Q: What does HSE06 ΔSCF on r2SCAN+rVV10 geometries give for a Si atom (bonded to 2 C and Cl, and to O of the surface) of intact adsorbed SiMe2Cl2 on hydroxylated monoclinic HfO2(-111), with 2.3 terminal OH and 2.3 bridging OH per nm² (coverage 0.76 per nm²) (remark: not checked against measurements; partly dissociated, with a bond stretched by over 18%; at best metastable, as a reacted form is lower)?
A: The core-level Si 2p3/2 binding-energy shift (relative to Si bonded to 2 C and 2 Cl in gaseous SiMe2Cl2) is -0.83 eV.